First-principles data

With HSE06+D3(BJ)//r²SCAN+rVV10, we obtain for In_6 on clean α-Al₂O₃(0001) (unreacted with the surface) (remark: the same calculation in r2SCAN+rVV10 missed its lab check; the flat form isn't level) an energy of the heaped or upright form less the flat-lying form of 0.09 eV.
Calculations on substitutional Cl at the O site in amorphous InGaZnO₄ (at an O site originally bonded to In at 2.06 Å, Zn at 2.16 Å, In at 2.21 Å, In at 2.24 Å, Fermi level at the conduction band minimum, against ½Cl2 and ½O2) with r²SCAN (remark: a learned potential made the glass; not checked against measurements; one site in one model; includes a lasting rearrangement of the glass) yield a formation energy (charge +1) of 1.58 eV.
With RPBE ΔSCF on r²SCAN+rVV10 geometries, we obtain for a W atom (in F5W; bonded to 5 F, and to Ru of the surface) of the adsorbed product of the step WF6 → WF5* + F* on bare Ru(0001) (coverage 0.99 per nm²) (remark: not checked against measurements; the product may have lower forms; less sure for a transition metal in a compound) a core-level W 4f7/2 binding-energy shift (relative to W bonded to 6 F in gaseous WF6, after adding the adsorbate-free surface's work function) of -6.77 eV.
With r²SCAN+rVV10, we obtain for the reaction Si-O + HF → Si-F + H-O of one molecule with one Si-O bond in amorphous MgSiO3 (at one 1.64 Å bond picked for a low transition state, with the attacked Si bonded to 4 O, and the leaving O to 1 Si and 2 Mg at angles of 125° and 141° to the bond, in the product) (remark: a learned potential made the glass; other bonds change too; the molecule splits at another bond first) a distance from the attacked Si to the leaving O of 3.84 Å, a distance from the attacked Si to the molecule's F of 1.67 Å, a distance from the molecule's F to the transferred H of 3.50 Å and a distance from the leaving O to the transferred H of 0.97 Å.